Computed values

## NbZn2Al (P42/mmc), (112) surface
RPBE results
RPBE-calculated adsorption energy E_ads for CO: -1.93 eV

## Ca5YGe3 (Imm2)
r²SCAN results
volume: 29.9 A^3/atom

## RbY10O10 (rubidium yttrium oxide) (I4/mmm)
r2SCAN+rVV10 results
modulus of rigidity: 23 GPa
modulus of elasticity in tension: 59 GPa

## Pb3Cd2S3F4 (C2), (025) surface
r²SCAN results
specific surface energy: 0.40 J/m²